r²SCAN+rVV10 predicts that the band of the O-H stretch of hydrogen-bonded OH bonded to Si (the higher in wavenumber of 2 such; one mode per cell) at the reacting site after the step (O)2Hf(NEtMe)2* + H2O → (O)2Hf(NEtMe)(OH)* + HNEtMe (earlier: Hf(NEtMe)4 binds at O-H and loses NEtMe as HNEtMe, then the grafted group loses NEtMe as HNEtMe to another O-H) on amorphous SiO2 surface with 4.1 OH groups per nm² (1.5 nm² cell) (remark: one small patch, and a learned potential made the glass; the product may have lower forms) has a mean length of the stretching bonds of 0.974 Å, a Cartesian force constant between the bond's two atoms (along the bond) of 43.1 eV/Å² and a hydrogen-bond length from H to O of 1.74 Å.